## ZrTa2N3 (P6_3/mmc, no. 194)
DFT-PBEsol results
elastic tensor component C33: 716.3 GPa
elastic tensor component C44: 232.3 GPa
Poisson's ratio νH in the Hill approximation: 0.211
longitudinal wave speed cL in a polycrystal: 6.992 km s⁻¹
polycrystalline transverse sound velocity: 4.230 km s⁻¹
Debye temperature ΘD from the average sound velocity: 624.3 K